| Formula | Space group | Method | Formation energy per atom [eV atom⁻¹] |
|---|---|---|---|
| Ba4Fe3O10 | C2/m, monoclinic | r²SCAN+U | -2.29 |
| Li4AuAs2 | C2/m | r2SCAN | -0.59 |
| BaPd2S4 | P21/m | r²SCAN+rVV10 | -1.01 |
| NaB2F7 | C2/c, monoclinic | PBE | -2.89 |
| Li2Al4O7 | C2/m, monoclinic | r2SCAN | -3.02 |
| Li2TcCl6 | R-3, rhombohedral | r2SCAN | -1.51 |
| ZnNi4GeO8 | F-43m, cubic | r²SCAN+U | -1.35 |
| HfNbNi4Si4 | P4/mmm | r2SCAN | -0.68 |